Calculated properties

- Nb2Se3 (space group P21/m): r²SCAN+rVV10 crystal density 6.93 g cm⁻³, signed distance to the hull of all other phases (positive above) 29 meV atom⁻¹, atomization energy per atom 5.35 eV atom⁻¹, N(EF) 0.40 per eV per atom [experimental value: density 7.012 g/cm³ (Mo2S3 type, X-ray density, X-ray diffraction)]
- GaCrO3 (space group C2/c): DFT-r2SCAN crystal density 5.36 g cm⁻³, signed distance to the hull of all other phases (positive above) 9 meV atom⁻¹, atomization energy per atom 5.22 eV atom⁻¹
- Li2TiO2F (space group P-3m1): DFT-r2SCAN crystal density 3.56 g cm⁻³, signed distance to the hull of all other phases (positive above) 28 meV atom⁻¹, atomization energy per atom 5.34 eV atom⁻¹, N(EF) 0.17 per eV per atom
- Zr2Ni2GaSb (space group I-42d): r²SCAN+rVV10 crystal density 7.62 g cm⁻³, signed distance to the hull of all other phases (positive above) -77 meV atom⁻¹, atomization energy per atom 5.40 eV atom⁻¹